Calculated properties

AgCu4Ga2LiS8 (Amm2, #38), +2% biaxial strain in (010), no Poisson relaxation; PBEsol; N(E) within ~0.4 eV of E_F 0.647 states/eV per atom; E(ε) − E(0) 7.013 meV atom⁻¹; mean in-plane stress (negative in compression) 2.983 GPa
Al3MnNi2 (P4/mmm, #123); LDA; N(E) within ~0.4 eV of E_F 0.481 states/eV per atom; largest atomic spin magnetic moment 2.212 μ_B